Formula, Theory, Remark, Reaction enthalpy at 298 K [kJ/mol]
gas-phase reaction BCl2(OMe) → BHCl2 + HCHO, r²SCAN-D4//PBE0-D3(BJ), not checked against measurements, 230.5